formula & symmetry & system & theory & result \\
\hline
Ni₄ZrHfSi₄ & Cmme & superlattice with a 2 + 2 repeat & r2SCAN & density of states N(E) averaged over approximately EF ± 0.4 eV 0.544 states/eV per atom \\
Ti2AgAu & Pmm2 & 3 + 3 superlattice & HISS & density of states N(E) averaged over approximately EF ± 0.4 eV 0.423 states/eV per atom; spin polarisation near the Fermi level -8.45 %; largest atomic spin magnetic moment 1.530 μB \\
Ni₂Co₂ZrMg & Imm2 & superlattice with a 1 + 1 repeat & LDA & density of states N(E) averaged over approximately EF ± 0.4 eV 1.038 states/eV per atom; spin polarisation near the Fermi level -21.58 %; largest atomic spin magnetic moment 0.523 μB \\
Hf2Zr3Rh & R-3m & - & MGGAC & density of states N(E) averaged over approximately EF ± 0.4 eV 1.088 states/eV per atom \\
PdTeSe & P-3m1 & 2 + 2 superlattice & rVV10 & density of states N(E) averaged over approximately EF ± 0.4 eV 0.487 states/eV per atom; isotropic shear modulus μ (Hill approximation) 18.74 GPa; Hill-averaged Young's modulus 50.71 GPa; c11 108.6 GPa; c12 49.76 GPa; c13 40.94 GPa \\
CaGeN & P4/nmm & - & LDA & density of states N(E) averaged over approximately EF ± 0.4 eV 0.163 states/eV per atom \\
Ga₄Co₂Mg₂SrBa & P4/mmm & superlattice with a 1 + 1 repeat & HISS & density of states N(E) averaged over approximately EF ± 0.4 eV 0.469 states/eV per atom \\
WVC₂ & Imm2 & - & r2SCAN & density of states N(E) averaged over approximately EF ± 0.4 eV 0.643 states/eV per atom \\
ZrTiTe4 & C2/m & - & vdW-DF2 & density of states N(E) averaged over approximately EF ± 0.4 eV 0.471 states/eV per atom \\
NbTaN₂ & Pbcm & superlattice with a 2 + 2 repeat & HSE06 & density of states N(E) averaged over approximately EF ± 0.4 eV 0.138 states/eV per atom \\
PtNiGe₄ & P2₁2₁2 & superlattice with a 2 + 2 repeat & PBEsol & density of states N(E) averaged over approximately EF ± 0.4 eV 0.374 states/eV per atom; isotropic shear modulus μ (Hill approximation) 53.78 GPa; Hill-averaged Young's modulus 141.3 GPa; νH 0.314; polycrystalline longitudinal sound velocity 4.636 km s⁻¹; speed of sound (shear waves, polycrystal) 2.416 km s⁻¹ \\
Cu₄Ge₂Se₃S₃ & Pmm2 & superlattice with a 2 + 2 repeat & PBEsol & density of states N(E) averaged over approximately EF ± 0.4 eV 0.172 states/eV per atom \\